First-principles data

At the PBEsol level, rhombohedral ordered Sn0.5Ge2.5N4 (R-3m) shows an electron effective mass m* of 0.15 m_e. At the PBE level, tetragonal ordered PbZr0.5Ti0.5O3 (P4mm) shows an electron effective mass m* of 0.86 m_e. According to PBEsol, monoclinic HfGe3Si2N8 (Pm) has an electron effective mass m* of 0.34 m_e. At the GFN1-xTB (tight binding) level, monoclinic GaB4P5 (Cm) (strained +2.4% in shear between [001] and [010]) shows an electron effective mass m* of 0.43 m_e. At the mBJ level, monoclinic Pb2P2S7 (C2) (-0.5% uniaxial strain parallel to [001]) (remark: doubtful) shows an electron effective mass m* of 0.77 m_e. At the LDA level, monoclinic ordered Mg0.125Cd0.125Zn0.75O (Cm) (+1% biaxial strain in (001), no Poisson relaxation) shows an electron effective mass m* of 0.16 m_e. At the PBE level, Na4Au2SbAs (Amm2) (-0.75% biaxial strain in the (100) plane) (remark: doubtful) shows an electron effective mass m* of 0.13 m_e. According to LDA, rhombohedral ordered Ge0.1Si0.9 (R3m) (+1.5% isotropic strain within the (0001) plane) has an electron effective mass m* of 0.27 m_e.